With ωB97M-V//r²SCAN+rVV10, we obtain for the ligand transfer F* + CCl4 → Cl* + CFCl3, which hands Cl to the added Al atom (originally bonded to 5 F) on α-AlF3(01-12) with one added AlF3 unit (1.92 nm² cell) (remark: not checked against measurements; includes a rearrangement after desorption) a desorption energy of the gaseous reaction product of -0.58 eV.
With RPBE//r²SCAN+rVV10, we obtain for the etch step (*N)2SiF2 + HF(g) + HF(g) → (*N)SiF3 + *NH + HF(g) (HF breaking the Si-N back bond, with a second HF as the proton's relay; once the site has reacted with 1 HF) on amorphous Si3N4 surface terminated with 4.3 NH2 and 4.3 NH per nm² (Si center, neighbors before reaction F (1.59 Å), F (1.60 Å), N (1.71 Å) and N (1.73 Å), scission of the 1.71 Å bond, 1.16 nm² cell) (remark: not checked against measurements; a better way to the gas may need less; its edge-sharing tetrahedra may be unusually reactive; one patch of a glass that a learned potential made; one site of one small amorphous model; the surface is metastable, as it has a lower form) an energy required to desorb the volatile reaction product of 0.12 eV.
With rev-vdW-DF2//r²SCAN+rVV10, we obtain for the etch step (*NH)(*O)Si(OH)2 + H2O(g) + H2O(g) → (*NH)Si(OH)3 + *OH + H2O(g) (H2O breaking the Si-O back bond, with a second H2O as the proton's relay; once the site has reacted with 1 H2O) on non-crystalline Si2N2O with functional groups at areal densities of 1.7 nm⁻² (NH2), 3.4 nm⁻² (OH) and 3.4 nm⁻² (NH) (Si center with bond distances of 1.62, 1.63 and 1.66 Å to O and 1.71 Å to N before reaction, 1.66 Å bond cleaved, 1.18 nm² simulation cell) (remark: not checked against measurements; a better way to the gas may need less; its edge-sharing tetrahedra may be unusually reactive; one patch of a glass that a learned potential made; one site of one small amorphous model; the surface is metastable, as it has a lower form) an energy required to desorb the volatile reaction product of 0.61 eV.
With HSE06-D3(BJ)//r²SCAN+rVV10, we obtain for the etch step (*O)2SiF2 + HF(g) + NH3(g) → (*O)SiF3 + *OH + NH3(g) (HF breaking the Si-O back bond, with NH3 as the proton's relay; once the site has reacted with 1 HF) on amorphous SiO2 surface with 1.4 free OH/nm² (Si center, neighbors before reaction F (1.58 Å), F (1.58 Å), O (1.59 Å) and O (1.60 Å), scission of the 1.60 Å bond, 1.45 nm² cell) (remark: not checked against measurements; a better way to the gas may need less; one patch of a glass that a learned potential made; one site of one small amorphous model; the surface is metastable, as it has a lower form) an energy required to desorb the volatile reaction product of 0.67 eV.
With RPBE//r²SCAN+rVV10, we obtain for the etch step (*Si)2(*SiH)SiF + HF(g) + H2O(g) → (*Si)(*SiH)SiF2 + *SiH + H2O(g) (HF breaking the Si-Si back bond, with H2O as the proton's relay; doped with P; P in place of a subsurface Si, two bonds from the site) on Si(100)-2×1 with the dangling bond of every dimer atom saturated by one H (1.18 nm² surface cell) (remark: not checked against measurements; a better way to the gas may need less; for very heavy doping, and the dopant's effect is uncertain by about 0.1 eV) an energy required to desorb the volatile reaction product of 0.00 eV.
Calculations on the etch step *RuF + *F → RuF2(g) (the Ru is an adatom, and takes F from the terrace) on RuAl(110) with 4.0 F per nm² on its terrace (1.00 nm² cell) with r²SCAN+rVV10 (remark: not checked against measurements; its electronic state is in doubt; r2SCAN+rVV10's magnetism here may be an artefact; the open-shell product is less sure) yield a desorption energy of the gaseous reaction product of 3.47 eV.
With r²SCAN+rVV10, we obtain for the ligand transfer Cl* + HI → I* + HCl, which hands I to a top Cu atom (originally bonded to 3 Cl) on CuCl(110) facet (1.60 nm² surface cell) (remark: not checked against measurements; includes a rearrangement after desorption; the whole slab distorted, so it may not be the real surface) a desorption energy of the gaseous reaction product of -0.16 eV.